{"formula": "AlInP2", "sg": "P-4m2", "xc": "PBEsol", "remark": "doubtful: it includes the strain energy of another functional's geometry", "energy of mixing from InP and AlP in the F-43m structure [meV/atom]": 10.66}